{"formula": "TiPtSe2Te2", "sg": "Cm", "case": "sheet, 1 layer", "xc": "rev-vdW-DF2", "enthalpy of formation [eV/atom]": -0.6}